Computed values

With LDA, we obtain for a (11-20)-oriented surface of Na<sub>2</sub>ClBr (R-3m, #166) (8.0 Å thick layer) an ionization energy of 6.3 eV. With PBEsol, we obtain for the neutral Vac<sub>Ge</sub> defect in Cu2Sb-type manganese aluminum germanide (P4/nmm, #129) (supercell of 24 atoms) a density of states within about 0.4 eV of the Fermi level of 0.482 states/eV per atom, a spin polarisation near the Fermi level of -23.42 %, a net spin moment of the cell of 15.82 μB and a largest spin moment on one atom of 2.005 μB.